{"formula": "CoNa2F2Cl2", "sg": "C2/m, No. 12", "case": "↑↑↓↓ spin order", "xc": "PBEsol", "magnetization M [Bohr magnetons per atom]": 0.00}
{"formula": "ScYS", "sg": "P4/nmm, No. 129", "xc": "PBEsol", "c33 [GPa]": 163.8, "c44 [GPa]": 63.69, "Poisson's ratio (Hill)": 0.227, "isotropic aggregate VP [km s⁻¹]": 5.872, "transverse sound velocity vt of the polycrystalline aggregate [km s⁻¹]": 3.490, "Debye temperature ΘD from the average sound velocity [K]": 429.2}
{"formula": "LaClAt2", "sg": "R3m, No. 160", "case": "(0001) biaxial strain, ε = +2%", "xc": "TASK", "hole effective mass mh* harmonically averaged over directions [mₑ]": 0.658}
{"formula": "LiNiLa2Ge4", "sg": "Amm2, No. 38", "xc": "MVS", "calculated E_gap [eV]": 0.00}
{"formula": "ZrHf3CN2", "sg": "R3m, No. 160", "xc": "PET-OMAD-S (machine-learned potential)", "volume per atom [Å^3/atom]": 13.4}
{"formula": "PbPd7", "sg": "Fm-3m, No. 225", "case": "at p = 2 GPa", "xc": "HSE06", "density of states within about 0.2 eV of the Fermi energy [states/eV per atom]": 0.771}
{"formula": "rhombohedral MoLu6O12", "sg": "R-3, No. 148", "case": "[0001] axis strained uniaxially by -3%", "xc": "LAK", "calculated E_gap [eV]": 2.22}
{"formula": "V2Fe3Co", "sg": "P63/mmc", "xc": "MACE-MPA-0 (machine-learned potential)", "c44 [GPa]": 46.82, "Poisson's ratio (Hill)": 0.302, "isotropic aggregate VP [km s⁻¹]": 5.380, "transverse sound velocity vt of the polycrystalline aggregate [km s⁻¹]": 2.863, "Debye temperature ΘD from the average sound velocity [K]": 416.5}
{"formula": "MgCd3Ti4Bi4", "sg": "Amm2", "xc": "PBEsol", "volume per atom [Å^3/atom]": 22.2}
{"formula": "MnCdSe2", "sg": "Cm, No. 8", "case": "(001) biaxial strain, ε = +1.6%", "xc": "r2SCAN", "lattice constant a [Å]": 7.441, "lattice parameter b [Å]": 4.327, "unit cell dimension c [Å]": 7.269, "volumetric mass density [g cm⁻³]": 4.910, "mean nearest-neighbor separation [Å]": 2.578, "shortest Mn–X distance (X in the first shell) [Å]": 2.542}
{"formula": "W5MoNb", "sg": "Cm, No. 8", "xc": "MACE-MPA-0 (machine-learned potential)", "formation enthalpy [eV per atom]": -0.05}
{"formula": "TiIr2Ge", "sg": "Fm-3m", "xc": "PBEsol", "formation enthalpy [eV per atom]": -0.40}
{"formula": "KHBr2", "sg": "R-3m, No. 166", "xc": "AM05", "electron effective mass [mₑ]": 0.45}
{"formula": "Cd2HgZnS4", "sg": "Pm", "xc": "r2SCAN", "formation enthalpy [eV per atom]": -0.67}
{"formula": "As5P", "case": "two-dimensional crystal, strained +3% along both in-plane axes", "xc": "LDA", "remark": "doubtful", "ionization potential [eV]": 4.56}
{"formula": "C14H22CuN4", "sg": "P-1, No. 2", "case": "at p = 0.5 GPa", "xc": "r²SCAN+D3(BJ)", "remark": "without LO-TO splitting", "highest Γ-point phonon frequency [cm-1]": 3531}